Calculated properties

compound	symmetry	functional	mean atomic volume [Å³/atom]
monoclinic Ti<sub>6</sub>ZrHf<sub>2</sub>CN<sub>2</sub>	Cm	PET-OMat-S (machine-learned potential)	15.2
AlBN2	P3m1	r2SCAN	8.2